formula & space group & system & functional & remark & result \\
\hline
Ir(EtCp)(cod) adsorbed on Ir(111) precovered with 1.2 (EtCp) per nm² & - & 1.61 nm² cell, cod: 1,5-cyclooctadiene & RPBE//rev-vdW-DF2 & the same calculation in rev-vdW-DF2 missed its lab check on clean surfaces; it binds differently on the clean surface & ΔΔE_ads vs. clean surface (positive = weaker binding) 0.60 eV \\
a-InGaZnO$_4$ & - & O atom (bonded to 2 In and 2 Ga; 3.00 Å from the defect) at an O vacancy (charge 0; the missing O was bonded to 1 In, 1 Ga and 1 Zn; nearest metals In at 1.4 Å, Ga at 1.6 Å, Zn at 2.3 Å, Zn at 2.8 Å and Zn at 3.0 Å) & DFT (r2SCAN) & not checked against measurements; a learned potential made the glass; with the core hole its sign may differ & initial-state O 1s binding energy relative to the average for oxygen in the defect-free film 0.01 eV; initial-state ΔBE(O 1s) vs. the same atom without the defect 0.11 eV \\
monoclinic HfO$_2$ & P2$_1$/c & vanadium interstitial migration, path: the lowest for long-range travel along one line, charge +2 & DFT (r2SCAN) & a rival form or path lies close; not checked against measurements & ΔV$_m$ (> 0 if the migration barrier rises under compression) 10.1 Å^3 \\
amorphous Al2O3 with 7.2 OH per nm² & - & reaction O-[C4H12NSi]* + MoO2Cl2 → O-MoOCl2(O[C4H12NSi])* at a full inhibitor layer of bis(dimethylamino)dimethylsilane (bound by SiMe2(NMe2)2 + H* → SiC4H12N* + C2H7N; 1.8 per nm²), less one molecule per cell,, 1.11 nm² cell, gas at 10 Pa & transition-state theory on r2SCAN+rVV10 & not checked against measurements; an unconfirmed saddle; one patch of a glass that a learned potential made; other bonds change too; the slab has a lower form; with estimated vibrations & log10 of the first-order pre-exponential factor for reaction of the adsorbed species in s⁻¹ at 400 °C 13.2; log10 k$_{fwd}$ (k$_{fwd}$ in s⁻¹, adsorbed reactant) at 400 °C 4.1 \\
orthorhombic PdSi & Pnma & vacancy-mediated Pd self-diffusion jump, hop length 2.88 Å, hop vector (-0.5, 0, 0.12) in units of the lattice vectors a, b, c & RPBE & not checked against measurements & migration barrier 2.02 eV \\
dissociative attachment of a free electron to SiHF$_2$Br (gas phase, products SiHFBr⁻ and F) & - & - & r2SCAN-D4//ωB97X-D3(BJ) & not checked against measurements & thermodynamic threshold energy at 0 K 4.59 eV \\
isolated Li atom on defective free-standing ML 1T-PtS$_2$ (one V_S, upper S sublayer) & - & as adsorbed, incident from above, supercell with 47 atoms in the sheet & HSE06+rVV10 on r2SCAN+rVV10 geometries & - & absolute HOMO level on the vacuum scale, atom side -5.59 eV; ε$_{LUMO}$ relative to E$_{vac}$ on the atom's side -4.52 eV \\
clean Si(111)-2×2 with adatoms & - & band of the Si-H stretch of SiH bonded to four Si (one mode per cell) at the reacting site after the step SnH4(g) → SnH3* + H* (at an adatom and the nearest rest atom (bare Si and bare Si)), 1.5 nm² cell & DFT (PBEsol) & the product may have lower forms & mean length of the bonds involved in the stretch 1.513 Å \\
ZB GaAs & - & carbon interstitial defect (C$_{\mathrm{i}}$), charge +1, spin 1/2, about C2v symmetry, nucleus: Ga with 4 As at 2.44 to 2.45 Å, 6.21 Å from the atom with the most spin, mean of 2 alike & DD-PBE0 on HSE06 geometries & the isotropic part lacks core polarization & isotropic hf interaction constant a of ⁶⁹Ga 12.4 MHz; ⁶⁹Ga anisotropic hyperfine parameter b (A∥ = a + 2b) 0.51 MHz \\
aqueous conversion of [As(HPO4)(OH)4]⁻ (trigonal bipyramidal, singlet, ligand bound by 1 phosphoryl O, protonated at phosphoryl O) to [AsO(HPO4)(OH)2]⁻ (tetrahedral, singlet, ligand bound by 1 phosphoryl O, protonated at phosphoryl O) & - & balanced by liquid water; ligand, in any protonation state: phosphate & ωB97M-V/SMD//B3LYP-D4 with 12 explicit outer waters and a learned potential's vibrations & not checked against measurements; unsure by about 10 kJ/mol & standard Gibbs energy difference (products − reactants) at 25 °C 1.0 kJ/mol \\
a-Ga$_2$O$_3$ & - & Ga atom (neighbours O at 1.84, 1.98, 1.98 and 2.01 Å; H at 1.60 Å; nearest metal Ga at 2.92 Å; 1.6 Å from the defect) at an O vacancy holding two H (charge 0; as two H on metals; the missing O was bonded to 3 Ga; nearest metals Ga at 1.6 Å, Ga at 1.8 Å, Ga at 2.7 Å, Ga at 2.8 Å and Ga at 3.4 Å) & LAK ΔSCF on r2SCAN geometries & not checked against measurements; a learned potential made the glass & E$_B$(Ga 2p) − ⟨E$_B$(Ga 2p, defect-free film)⟩ 0.04 eV \\
amorphous indium gallium zinc oxide (In:Ga:Zn = 2:1:3 in atomic ratio) with interstitial hydrogen & - & independent structural model 4 with 162 atoms & HSE06 (relaxed in HSE06) + transition-state theory with r2SCAN prefactors & a learned potential made the glass; the activation energy is too high, to judge by measurements & defect diffusivity at 100 °C in charge state +1, as log10(D in cm²/s) -18.0; defect diffusivity at 200 °C in charge state +1, as log10(D in cm²/s) -14.5; defect diffusivity at 300 °C in charge state +1, as log10(D in cm²/s) -12.2; defect diffusivity at 400 °C in charge state +1, as log10(D in cm²/s) -10.6 \\
CH$_2$NH* decomposition to CHNH* + H* over Mo/N-terminated β-Mo$_2$N(001) & - & - & harmonic transition-state theory on r2SCAN+rVV10//rev-vdW-DF2 & the same calculation in rev-vdW-DF2 missed its lab check on barriers & log10 k$_f$(200 °C) in s⁻¹ 9.4; log10 k$_f$(300 °C) in s⁻¹ 10.1; log10 k$_f$(400 °C) in s⁻¹ 10.6; log10 of the backward rate constant in site⁻¹ s⁻¹ at 300 °C and unit coverages 8.7; log10 of the probability of reaction per surface impingement from the gas at 300 °C 0.0 \\
tetragonal Ru$_4$Al$_3$B$_2$ & P4/mmm & geometry optimized at the r²SCAN level & LAK & - & specific Sharvin conductance, (001) plane 0.443 ×10¹⁵ S/m²; specific Sharvin conductance, (100) plane 0.253 ×10¹⁵ S/m²; specific Sharvin conductance, (110) plane 0.260 ×10¹⁵ S/m²; specific Sharvin conductance, (101) plane 0.429 ×10¹⁵ S/m²; specific Sharvin conductance, (111) plane 0.416 ×10¹⁵ S/m² \\
orthorhombic TiSi & Pnma & freestanding [001]-oriented nanowire, 0.48 nm in diameter,, 6 atoms per unit cell, composition Ti$_3$Si$_3$ & DFT (r2SCAN) & - & N$_{broken}$/N$_{bulk}$ for bonds no longer than 3.08 Å in the ideal cut 50 %; fraction of undercoordinated atoms in the ideal bulk-cut structure 100 % \\
free-standing rutile (P42/mnm) TiO$_2$(001) slab with 10 cation layers & - & biaxially strained by -2%, no adsorbates & one-shot HSE06 on r2SCAN+rVV10 orbitals and geometries & not checked against measurements; these methods wrongly put other TiO2 phases below rutile & energy relative to the bulk rutile (P42/mnm) phase without strain 361.7 meV per cation; energy of the equally strained crystal that it was cut from relative to the bulk rutile (P42/mnm) phase without strain 28.0 meV per cation \\